Computed values

Crystal	Space group	Case	Theory	Remark	Result	experiment
BaHfO6ScSr	F-43m	-	DFT-r2SCAN	-	electronic DOS in a window of about ±0.2 eV centered on the Fermi energy 0.675 states/eV per atom; arithmetic mean of the Voigt and Reuss shear moduli 82.54 GPa; aggregate Young's modulus Y (VRH) 208.4 GPa; c11 291.1 GPa; c12 73.92 GPa; c44 68.62 GPa	-
GeMg2S4	P-3m1	constrained to the Mg2SiS4 lattice	DFT-r2SCAN	-	elastic-constant Debye temperature TD 397.6 K	-
C4H14F2CoN2O6	P21/c	-	HISS	doubtful	reciprocal of the direction-averaged inverse hole effective mass 9.035 m_e	-
Zn7Al	Fm-3m	-	DFT-PBEsol	-	νH 0.344; longitudinal sound velocity vl (polycrystalline) 4.285 km s⁻¹; vt (polycrystal) 2.092 km s⁻¹; elastic-constant Debye temperature TD 287.2 K	-
GeS3Sn2	C2/c	-	SevenNet-0 (machine-learned potential)	-	formation energy -0.33 eV atom⁻¹	-
AlIS	P21/m	-	PET-OMat-S+D3(BJ) (machine-learned potential)	-	K0 14 GPa	-
C4OZr8	P-4m2	(001) plane strained biaxially by +1%	r2SCAN-L	-	electronic DOS in a window of about ±0.4 eV centered on the Fermi energy 0.531 states/eV per atom	-
Ag2FeS4Sn	Fmm2	(001) plane strained biaxially by -1%	DFT-PBEsol	-	total magnetic moment per atom 0.00 Bohr magnetons per atom	-
Ba2LuO6Ru	P4/mmm	-	SevenNet-l3i5 (machine-learned potential)	without LO-TO splitting	highest phonon wavenumber at q = 0 (without LO–TO splitting) 607 cm^-1	-
InAl3As2P2	P3m1	-0.5% uniaxial strain along [11-20]	DD-PBE0	-	theoretical band-gap energy 2.08 eV	-
cadmium(II) selenide	P3121	-	DFT-HSE06	doubtful	theoretical band-gap energy 0.94 eV	CdSe (phase not stated): band gap 1.74 eV (bulk, direct)
PtNi2Si4	R-3m	-	MACE-MPA-0 (machine-learned potential)	-	arithmetic mean of the Voigt and Reuss shear moduli 60.92 GPa; aggregate Young's modulus Y (VRH) 163.0 GPa; c11 225.8 GPa; c12 153.1 GPa; c13 106.4 GPa; c33 330.5 GPa	-
ordered AlAs0.8Sb0.2	I-4	-	DFT-PBEsol	-	K0 68 GPa	-
C2H9N11O8	C2/c	at 2 GPa	rVV10	without LO-TO splitting	highest phonon wavenumber at q = 0 (without LO–TO splitting) 3498 cm^-1	-
In2CrO6	I-42m	-	DFT-r2SCAN	-	mass density 5.649 g/cm^3; average nearest-neighbor distance 1.891 Å; cell parameter a 3.949 Å; unit cell dimension c 14.24 Å; ⟨d⟩ from the Cr site to its 4 NNs 1.653 Å	-
C8H4N2	P21/c	at 4.5 GPa	r2SCAN+D3(BJ)	-	theoretical Eg (direct) 2.848 eV	-
Ir3MnO8	R-3m	-	rev-vdW-DF2	-	spectral reflectance at 589 nm 17.09 %; real part of the complex refractive index at 589 nm 1.938; extinction coefficient at 589 nm 0.847; real part of the complex refractive index at 193 nm 2.093; extinction coefficient at 193 nm 1.652	-
orthorhombic copper zinc silicon selenide	-	at 2 GPa	MS-PBEl	-	volume per atom 20.8 Å^3/atom	-
HfMnPd6	P4/mmm	-	DFT (LDA)	-	orbital magnetic moment μL of the most magnetic species 0.022 Bohr magnetons; νH 0.323; longitudinal sound velocity vl (polycrystalline) 5.084 km s⁻¹; vt (polycrystal) 2.600 km s⁻¹; elastic-constant Debye temperature TD 355.8 K	-
GeHfN2O	I4mm	-	B3PW91	-	theoretical band-gap energy 1.40 eV	-
Al4As5Ga2P	P3m1	-	HSE12	-	theoretical Eg (direct) 2.168 eV; median optical transition energy 5.455 eV	-
Ba3MoO6	C2/m	+4.5% [100]/[010] shear strain	DFT-HSE06	-	average electron effective mass 0.81 m_e	-
AgMg3Y4	P4/mmm	ε_biax = -1.5% in the (110) plane, all other strains zero	MS-B86bl	-	electronic DOS in a window of about ±0.2 eV centered on the Fermi energy 0.982 states/eV per atom	-
Pt3V2	Immm	(100) plane strained biaxially by -3%	DFT-PBEsol	-	electronic DOS in a window of about ±0.2 eV centered on the Fermi energy 0.821 states/eV per atom; strain-induced change in total energy 48.43 meV atom⁻¹; mean in-plane normal stress in the tension-positive convention -18.57 GPa	-